Calculated properties

At the r²SCAN+rVV10 level, a Ti(10-10) (P63/mmc)/DyCl3(001) (Cmcm) stack shows a d_min (film–substrate) of 2.34 Å and an interfacial dipole energy of -0.886 eV.

At the r²SCAN+rVV10 with HSE06 band edges level, Be(0001) (P63/mmc) deposited on Sc2O2S(0001) (P63/mmc) (remark: this method failed a lab check: a barrier's change between two metals on one substrate) shows an n-SBH of 0.945 eV and a p-SBH of 2.30 eV.

According to r²SCAN+rVV10 with HSE06 band edges, F-43m ScAuSn(110) on I-42d CuGaSe2(110) has a valence band offset (film relative to the substrate) of 0.990 eV and a conduction band offset (film relative to the substrate) of -0.219 eV.

At the r²SCAN+rVV10 level, a CdTe(110) (F-43m)/HgCdO2(100) (C2/m) stack shows a work per unit area to separate the interface into two free surfaces of 0.711 J m⁻², a d_min (film–substrate) of 2.28 Å and an interfacial dipole energy of 0.295 eV.

At the r²SCAN+rVV10 with HSE06 band edges level, a MoxW1−xS2 (x = 0.5)/PbFI heterobilayer shows a conduction band offset (top layer relative to the bottom layer) of 0.173 eV.

At the r²SCAN+rVV10 level, P4/mmm TiAl(110) on Fm-3m MgO(100) (remark: this method failed a lab check: work of separation) shows a work per unit area to separate the interface into two free surfaces of 0.645 J m⁻².

At the HSE06 with r²SCAN's spin-orbit shift level, a SnS2/WSi2N4 heterobilayer shows a theoretical Eg(bottom layer) of 2.73 eV and a theoretical Eg(top layer) of 2.46 eV.

According to r²SCAN+rVV10, Cmc21 HfGeTe4(010) on Fm-3m MgSe(100) has a work per unit area to separate the interface into two free surfaces of 0.270 J m⁻², a d_min (film–substrate) of 3.01 Å and an interfacial dipole energy of -0.211 eV.